DFT results

diffusion of the interstitial C along the coincidence interface of Al3Sc(111) with Ta-terminated WC-type TaN(0001), commensurate 1:4 interface supercell, rotated 0°, TaN strained -1.6%/-1.6%
functional: DFT (r2SCAN)
remark: this method missed its lab check; an idealized interface
E_seg relative to the same defect in bulk Al3Sc (negative = bound): -0.63 eV

the reaction AlH3I* → AlH2I* + H* on Al-terminated D023-ZrAl3(110)
functional: optB88-vdW//rev-vdW-DF2
remark: the same calculation in rev-vdW-DF2 missed its lab check
activation energy from the adsorbed reactant: 0.09 eV

zinc-blende GaAs (F-43m), Ir on Ga's site, charge +2
functional: DFT (r2SCAN)
remark: such values missed their lab check, which had only other elements; one k-point can split like atoms by about 0.3 eV
mean initial-state Ga 2p binding energy shift of 11 atoms at 4.0 Å from the defect centre, relative to the pristine crystal: 0.43 eV

GaN, Li_{Ga}–Zn_{Ga} center, μ_tot(q = +1) = 2 μB, μ_tot(q = 0) = 1 μB
functional: DD-r²SCAN
remark: such values missed their lab check
full width at half maximum of the emission band at 0 K for electron capture at charge +1: 0.52 eV